Calculated properties

AlClBr2 (P1)
functional: HSE06+D3(BJ)
volume per atom: 24.8 Å³ per atom

LaRuSn (P4/nmm)
functional: BEEF-vdW
calculated bandgap energy: 0.00 eV